Simulation summary

Bi2 Fe1 Pt1 Zr2 (space group I-42d) by DFT (r2SCAN) -> longitudinal piezoelectric e constant maximised over direction 1.14 C m⁻², largest longitudinal piezoelectric modulus d 11.9 pC/N, maximum piezoelectric strain constant in shear 32.6 pC/N, abs(dh) 0.0 pC/N, maximum longitudinal piezoelectric voltage coefficient 38.8 mV m/N, max. coupling kt² 2.2 %
Au2 Ca1 F12 (space group C2) by r²SCAN+rVV10 and r²SCAN -> longitudinal piezoelectric e constant maximised over direction 0.12 C m⁻², maximum piezoelectric strain constant in shear 27.4 pC/N, abs(dh) 1.1 pC/N, maximum longitudinal piezoelectric voltage coefficient 322 mV m/N, max. coupling kt² 1.4 %, maximum squared thickness-shear coupling factor 7.3 %
SrZrSi3O9 (space group P-6c2) by DFT (r2SCAN) -> longitudinal piezoelectric e constant maximised over direction 0.08 C m⁻², largest longitudinal piezoelectric modulus d 0.8 pC/N, maximum piezoelectric strain constant in shear 1.5 pC/N, abs(dh) 0.0 pC/N, maximum longitudinal piezoelectric voltage coefficient 10.2 mV m/N, max. coupling kt² 0.0 %
melilite-type Ba2CoGe2O7 by r²SCAN+U and HSE06 -> longitudinal piezoelectric e constant maximised over direction 0.10 C m⁻², largest longitudinal piezoelectric modulus d 1.5 pC/N, maximum piezoelectric strain constant in shear 4.4 pC/N, abs(dh) 0.0 pC/N, maximum longitudinal piezoelectric voltage coefficient 19.2 mV m/N, max. coupling kt² 0.1 %
Ag3 F1 O4 S1 (space group P-43m) by DFT (r2SCAN) -> longitudinal piezoelectric e constant maximised over direction 0.58 C m⁻², largest longitudinal piezoelectric modulus d 32.6 pC/N, maximum piezoelectric strain constant in shear 56.5 pC/N, abs(dh) 0.0 pC/N, maximum longitudinal piezoelectric voltage coefficient 309 mV m/N, max. coupling kt² 4.9 %
RuSbAs (space group Pmn21) by DFT (r2SCAN) -> longitudinal piezoelectric e constant maximised over direction 0.14 C m⁻², largest longitudinal piezoelectric modulus d 0.8 pC/N, maximum piezoelectric strain constant in shear 2.2 pC/N, abs(dh) 0.6 pC/N, maximum longitudinal piezoelectric voltage coefficient 2.6 mV m/N, max. coupling kt² 0.0 %
O13 P4 Y2 (space group C2221) by DFT (r2SCAN) -> longitudinal piezoelectric e constant maximised over direction 0.00 C m⁻², largest longitudinal piezoelectric modulus d 0.1 pC/N, maximum piezoelectric strain constant in shear 0.2 pC/N, abs(dh) 0.0 pC/N, maximum longitudinal piezoelectric voltage coefficient 0.9 mV m/N, max. coupling kt² 0.0 %
Sr2ZnGe2O7 (space group P-421m) by DFT (r2SCAN) -> longitudinal piezoelectric e constant maximised over direction 0.08 C m⁻², largest longitudinal piezoelectric modulus d 1.3 pC/N, maximum piezoelectric strain constant in shear 3.8 pC/N, abs(dh) 0.0 pC/N, maximum longitudinal piezoelectric voltage coefficient 16.1 mV m/N, max. coupling kt² 0.1 %
F3 O1 Ru1 (space group P212121) by r²SCAN and HSE06 -> longitudinal piezoelectric e constant maximised over direction 0.15 C m⁻², largest longitudinal piezoelectric modulus d 1.7 pC/N, maximum piezoelectric strain constant in shear 4.1 pC/N, abs(dh) 0.0 pC/N, maximum longitudinal piezoelectric voltage coefficient 20.6 mV m/N, max. coupling kt² 0.3 %
NbRhSn (space group F-43m) by DFT (r2SCAN) -> longitudinal piezoelectric e constant maximised over direction 1.00 C m⁻², largest longitudinal piezoelectric modulus d 6.8 pC/N, maximum piezoelectric strain constant in shear 11.8 pC/N, abs(dh) 0.0 pC/N, maximum longitudinal piezoelectric voltage coefficient 23.6 mV m/N, max. coupling kt² 1.3 %
O7 Ti2 Zn3 (space group Cmc21) by DFT (r2SCAN) -> longitudinal piezoelectric e constant maximised over direction 6.19 C m⁻², largest longitudinal piezoelectric modulus d 35.5 pC/N, maximum piezoelectric strain constant in shear 65.5 pC/N, abs(dh) 20.7 pC/N, maximum longitudinal piezoelectric voltage coefficient 42.1 mV m/N, max. coupling kt² 20.0 %
F6 Hg4 O1 (space group P63mc) by DFT (r2SCAN) -> longitudinal piezoelectric e constant maximised over direction 0.38 C m⁻², largest longitudinal piezoelectric modulus d 8.4 pC/N, maximum piezoelectric strain constant in shear 20.8 pC/N, abs(dh) 2.0 pC/N, maximum longitudinal piezoelectric voltage coefficient 57.0 mV m/N, max. coupling kt² 0.8 %
half-Heusler YPdSb by DFT (r2SCAN) -> longitudinal piezoelectric e constant maximised over direction 0.38 C m⁻², largest longitudinal piezoelectric modulus d 3.8 pC/N, maximum piezoelectric strain constant in shear 6.6 pC/N, abs(dh) 0.0 pC/N, maximum longitudinal piezoelectric voltage coefficient 23.6 mV m/N, max. coupling kt² 0.6 %
LaY7O12 (space group I212121) by DFT (r2SCAN) -> longitudinal piezoelectric e constant maximised over direction 0.07 C m⁻², largest longitudinal piezoelectric modulus d 0.5 pC/N, maximum piezoelectric strain constant in shear 1.0 pC/N, abs(dh) 0.0 pC/N, maximum longitudinal piezoelectric voltage coefficient 4.2 mV m/N, max. coupling kt² 0.0 %
Ba1 O7 Ti2 Zn2 (space group Imm2) by DFT (r2SCAN) -> longitudinal piezoelectric e constant maximised over direction 1.53 C m⁻², largest longitudinal piezoelectric modulus d 40.7 pC/N, maximum piezoelectric strain constant in shear 47.0 pC/N, abs(dh) 18.8 pC/N, maximum longitudinal piezoelectric voltage coefficient 253 mV m/N, max. coupling kt² 20.2 %
Bi1 In1 Pd2 Zr2 (space group I-42d) by DFT (r2SCAN) -> longitudinal piezoelectric e constant maximised over direction 0.03 C m⁻², largest longitudinal piezoelectric modulus d 0.3 pC/N, maximum piezoelectric strain constant in shear 0.7 pC/N, abs(dh) 0.0 pC/N, maximum longitudinal piezoelectric voltage coefficient 1.2 mV m/N, max. coupling kt² 0.0 %